Computed values

rhombohedral Y2AsS [#166] by DFT-r2SCAN -> principal component of the electric field gradient at the sulfur site -1.22 ×10²¹ V/m², asymmetry parameter of the electric field gradient at S 0.00, unsigned quadrupole coupling constant (QCC) of S 2.06 MHz, position of the highest-frequency peak in the sulfur NQR spectrum 1.03 MHz
tetragonal SmCuOTe [#129] by DFT-HSE06 (remark: 4f levels left out) -> calculated E_g (direct) 2.61 eV, calculated E_g (with SOC) 1.96 eV, calculated spin-orbit-corrected direct band-gap energy 2.42 eV